First-principles data

Within transition-state theory on rev-vdW-DF2//r²SCAN+rVV10 (no better than guessing on published processes), the initial uptake of tetrakis(ethylmethylamido)hafnium after the inhibitor acetylacetone (enol) (100 Pa; a full layer wherever it stays) on clean Cu(111) vs. amorphous SiO₂ with 4.1 OH/nm² (precursor partial pressure 10 Pa) (remark: this method missed its lab check on sticking probabilities; first steps on ideal surfaces, not a film's selectivity; one patch of a glass that a learned potential made; the slab has a lower form; this approach missed its lab check on selectivity; uptake on Cu(111) may be too high; uptake on SiO2 may be too high) is found to have a log10 of the uptake rate on Cu(111) over that on SiO2 (150 °C) of 0.0, a log10 of the uptake rate on Cu(111) over that on SiO2 (250 °C) of -0.4 and a log10 of the uptake rate on Cu(111) over that on SiO2 (350 °C) of -1.5.